Calculated properties

Task: estimate the DFT-r2SCAN result for Bi2PdRh2Mg(201) in Cmmm, no. 65.
Answer: surface energy γ 0.77 J m-2

Task: estimate the DFT-r2SCAN result for Nb19Ge5(110) in P2/m, no. 10.
Answer: surface energy γ 2.27 J m-2

Task: estimate the DFT-r2SCAN result for NbAlO3(-111) in P-1, no. 2.
Answer: surface energy γ 1.01 J m-2

Q: What does DFT-r2SCAN give for the (11-22) surface of Rh3AlBi2 in P63/mcm?
A: The surface energy γ is 0.76 J m-2.

Q: What does r2SCAN+rVV10 give for BiIn2PtBa2As2(01-12) in P3m1, no. 156?
A: The surface energy γ is 0.72 J m-2.

Q: What does r2SCAN+rVV10 give for CuAg3Si2Te6(010) in P-1, no. 2?
A: The surface energy γ is 0.27 J m-2.

Task: estimate the r2SCAN+rVV10 result for the (001) surface of Cs2Te3 in Cmc21.
Answer: surface energy γ 0.23 J m-2

Q: What does DFT-r2SCAN give for the (110) surface of CdZnSiAs2S in Cmc21?
A: The surface energy γ is 0.46 J m-2.

Q: What does r2SCAN+rVV10 give for Ga2Te3(13-3) in Cc, no. 9?
A: The surface energy γ is 0.49 J m-2.

Task: estimate the DFT-r2SCAN result for AgTlS(210) in Pnma, no. 62.
Answer: surface energy γ 0.29 J m-2

Task: estimate the DFT-r2SCAN result for the (10-2) surface of CoAl(BO3)2 in P2/c (no spin).
Answer: surface energy γ 1.61 J m-2

Q: What does DFT-r2SCAN give for the (011) surface of La2SiO5 in P21/c?
A: The surface energy γ is 0.94 J m-2.

Q: What does DFT-r2SCAN give for InLu3O6(12-32) in R-3, no. 148?
A: The surface energy γ is 1.56 J m-2.

Task: estimate the DFT-r2SCAN result for the (3-1-21) surface of Mg3Zn(O2)4 in R-3.
Answer: surface energy γ 1.42 J m-2

Task: estimate the DFT-r2SCAN result for Mo3V2H(105) in I-4m2, no. 119.
Answer: surface energy γ 2.70 J m-2

Task: estimate the DFT-r2SCAN result for Pd3Si2(21-1) in P21/m, no. 11.
Answer: surface energy γ 1.33 J m-2

Q: What does DFT-r2SCAN give for the (112) surface of TaVNiB2 in Imm2 (no spin)?
A: The surface energy γ is 3.17 J m-2.

Task: estimate the r2SCAN+rVV10 result for the (110) surface of Be2ClF7 in Cc.
Answer: surface energy γ 0.41 J m-2

Task: estimate the DFT-r2SCAN result for HgScHo(210) in Pnma, no. 62.
Answer: surface energy γ 1.26 J m-2

Q: What does DFT-r2SCAN give for ZnCaO2(11-20) in P3m1, no. 156?
A: The surface energy γ is 0.77 J m-2.

Q: What does DFT-r2SCAN give for L11 CuPt(01-15)?
A: The surface energy γ is 1.96 J m-2.

Q: What does DFT-r2SCAN give for LuLa3BaSi3O13(10-12) in P63, no. 173?
A: The surface energy γ is 1.07 J m-2.

Q: What does DFT-r2SCAN give for RhGa2ScO6(10-10) in P-3m1, no. 164?
A: The surface energy γ is 1.51 J m-2.

Task: estimate the DFT-r2SCAN result for IrRhCa(100) in P4122, no. 91.
Answer: surface energy γ 1.71 J m-2

Q: What does r2SCAN+rVV10 give for MoN2H2(0001) in P63/mmc, no. 194?
A: The surface energy γ is 0.25 J m-2.

Task: estimate the r2SCAN+rVV10 result for SnCu5Th(100) in Pnma, no. 62.
Answer: surface energy γ 1.74 J m-2

Q: What does DFT-r2SCAN give for the (20-1) surface of Ca3Mg5Zn10 in Cc?
A: The surface energy γ is 0.97 J m-2.

Q: What does DFT-r2SCAN give for Tc6Ba4O19(100) in I23, no. 197?
A: The surface energy γ is 0.70 J m-2.

Task: estimate the r2SCAN+rVV10 result for OF(001) in C2/c, no. 15.
Answer: surface energy γ 0.10 J m-2

Task: estimate the DFT-r2SCAN result for TcTa(100) in Pm-3m, no. 221.
Answer: surface energy γ 3.39 J m-2

Task: estimate the DFT-r2SCAN result for Sn3HfO8(201) in P2/m, no. 10.
Answer: surface energy γ 1.43 J m-2

Task: estimate the DFT-r2SCAN result for Ga3Fe13(011) in Amm2, no. 38.
Answer: surface energy γ 2.06 J m-2